Ta_Zr–H_i in monoclinic zirconia (P2_1/c) (charge -1, spin 1/2, about C1 symmetry, nucleus: Ta with 1 H at 1.81 Å and 7 O at 2.07 to 2.32 Å, part of the defect and with the most spin) was studied in HSE06 (remark: transition-metal guests' couplings missed their lab check; much of the isotropic part may be the PAW potential's error; the PAW potential made test molecules' isotropic parts too large; the orbital term is left out, and may be large; the isotropic part lacks core polarization; in a test radical the isotropic part was over 25% off the all-electron value), where its ¹⁸¹Ta isotropic hyperfine constant a equals -495 MHz.